* interstitial C at the Σ5 (310)[001] symmetric tilt grain boundary in bcc Mo, one C atom per 0.31 nm² of boundary, pulled along its normal at 0 K with the lateral lattice held, 52-site bicrystal 5.2 Å across at its narrowest with boundaries 13 Å apart: RPBE (remark: not checked against measurements; too small to tell from the scatter between runs) ideal tensile strength change vs. pristine GB 9.9 %
* interstitial C at the Σ7 (321)[-111] symmetric tilt grain boundary in bcc W, carbon at an areal density of one atom per 0.38 nm² of interface, tensile loading normal to the interface at 0 K, no transverse strain allowed, 60-site bicrystal with a minimum width of 5.5 Å and interfaces 13 Å apart: RPBE (remark: not checked against measurements; the boundary with C gave way in part first, so it may depend much on the loading steps; too small to tell from the scatter between runs) ideal tensile strength change vs. pristine GB -7.1 %